PdGeO3 [C2/m] | r2SCAN+rVV10 | enthalpy of formation -1.3 eV per atom
PbZrO3 [Pbam], +3% biaxial strain in the (001) plane | PET-OMat-S (machine-learned potential) | E(ε) − E(0) 14.27 meV per atom | direction-averaged in-plane stress σ_ip (positive for tension) 4.531 GPa
ZrSiS4 [I4_1/amd] | SevenNet-0 (machine-learned potential) | G_H 25.99 GPa | aggregate Young's modulus Y (VRH) 69.70 GPa | elastic tensor component C11 95.03 GPa | elastic tensor component C12 37.21 GPa | elastic tensor component C13 67.20 GPa | elastic tensor component C33 187.8 GPa
MoFeIr2 [Pmmm] | DFT-PBEsol (remark: not the ground state) | bulk modulus K 303 GPa